Simulation summary

Calculations on the [1-210] symmetric tilt grain boundary with boundary plane (30-32) in hcp Ru with r2SCAN meta-GGA yield a smallest distance between two Ru atoms of 2.44 Å.